Calculated properties

Calculations on tetragonal Au3In4Sr2Zn [P-4m2, tetragonal] with r2SCAN meta-GGA yield a PDOS(E_F) of strontium 4d orbitals per eV per atom of Sr of 0.51, a PDOS(E_F) of gold 5d orbitals per eV per atom of Au of 0.092, a PDOS(E_F) of zinc 3d orbitals per eV per atom of Zn of 0.011, a PDOS(E_F) of indium 5s orbitals per eV per atom of In of 0.055 and a PDOS(E_F) of indium 5p orbitals per eV per atom of In of 0.59.

Calculations on V2Os2Al [I4/mmm] with r2SCAN meta-GGA yield a PDOS(E_F) of vanadium 3d orbitals per eV per atom of V of 0.34, a PDOS(E_F) of osmium 5d orbitals per eV per atom of Os of 0.23 and a PDOS(E_F) of aluminum 3p orbitals per eV per atom of Al of 0.049.

With r2SCAN meta-GGA, we obtain for tetragonal Pt2RhTi5 [P-4m2, tetragonal] a PDOS(E_F) of titanium 3d orbitals per eV per atom of Ti of 0.81, a PDOS(E_F) of rhodium 4d orbitals per eV per atom of Rh of 0.31 and a PDOS(E_F) of platinum 5d orbitals per eV per atom of Pt of 0.17.

With r2SCAN+rVV10, we obtain for monoclinic CuSnTe2 [P2/m, monoclinic] a PDOS(E_F) of copper 3d orbitals per eV per atom of Cu of 0.10, a PDOS(E_F) of tin 5s orbitals per eV per atom of Sn of 0.21, a PDOS(E_F) of tin 5p orbitals per eV per atom of Sn of 0.058, a PDOS(E_F) of tellurium 5s orbitals per eV per atom of Te of 0.007 and a PDOS(E_F) of tellurium 5p orbitals per eV per atom of Te of 0.32.

With r2SCAN meta-GGA, we obtain for monoclinic Ag2Au8Cu [C2/m, monoclinic] a PDOS(E_F) of copper 3d orbitals per eV per atom of Cu of 0.12, a PDOS(E_F) of silver 4d orbitals per eV per atom of Ag of 0.051 and a PDOS(E_F) of gold 5d orbitals per eV per atom of Au of 0.081.

With r2SCAN+rVV10, we obtain for tetragonal Ag2AsCuSe4 [I-4, tetragonal] a PDOS(E_F) of silver 4d orbitals per eV per atom of Ag of 0.005, a PDOS(E_F) of copper 3d orbitals per eV per atom of Cu of 0.015, a PDOS(E_F) of arsenic 4s orbitals per eV per atom of As of 0.001, a PDOS(E_F) of arsenic 4p orbitals per eV per atom of As of 0.00 and a PDOS(E_F) of selenium 4p orbitals per eV per atom of Se of 0.012.

Calculations on tetragonal GaGe3Ni4Sr2 [P-4m2, tetragonal] with r2SCAN meta-GGA yield a PDOS(E_F) of strontium 4d orbitals per eV per atom of Sr of 0.47, a PDOS(E_F) of nickel 3d orbitals per eV per atom of Ni of 0.67, a PDOS(E_F) of gallium 4s orbitals per eV per atom of Ga of 0.044, a PDOS(E_F) of gallium 4p orbitals per eV per atom of Ga of 0.52, a PDOS(E_F) of germanium 4s orbitals per eV per atom of Ge of 0.042 and a PDOS(E_F) of germanium 4p orbitals per eV per atom of Ge of 0.51.

Calculations on monoclinic CCoMoSi2Y2 [Cm, monoclinic] with r2SCAN meta-GGA yield a PDOS(E_F) of yttrium 4d orbitals per eV per atom of Y of 0.71, a PDOS(E_F) of molybdenum 4d orbitals per eV per atom of Mo of 1.07, a PDOS(E_F) of cobalt 3d orbitals per eV per atom of Co of 0.92, a PDOS(E_F) of silicon 3p orbitals per eV per atom of Si of 0.20 and a PDOS(E_F) of carbon 2p orbitals per eV per atom of C of 0.18.

Calculations on CaLa [P-3m1] with r2SCAN meta-GGA yield a PDOS(E_F) of calcium 3d orbitals per eV per atom of Ca of 0.35, a PDOS(E_F) of lanthanum 5d orbitals per eV per atom of La of 0.93 and a PDOS(E_F) of lanthanum 4f orbitals per eV per atom of La of 0.097.

Calculations on tetragonal Ta8W [I4/mmm, tetragonal] with r2SCAN meta-GGA yield a PDOS(E_F) of tantalum 5d orbitals per eV per atom of Ta of 0.94 and a PDOS(E_F) of tungsten 5d orbitals per eV per atom of W of 0.74.

Calculations on tetragonal AlMn3 [I4/mmm, tetragonal] with r2SCAN meta-GGA yield a PDOS(E_F) of manganese 3d orbitals per eV per atom of Mn of 0.60 and a PDOS(E_F) of aluminum 3p orbitals per eV per atom of Al of 0.20.

With r2SCAN meta-GGA, we obtain for monoclinic Ge2RhZr2 [C2/m, monoclinic] a PDOS(E_F) of zirconium 4d orbitals per eV per atom of Zr of 0.62, a PDOS(E_F) of rhodium 4d orbitals per eV per atom of Rh of 0.47, a PDOS(E_F) of germanium 4s orbitals per eV per atom of Ge of 0.008 and a PDOS(E_F) of germanium 4p orbitals per eV per atom of Ge of 0.14.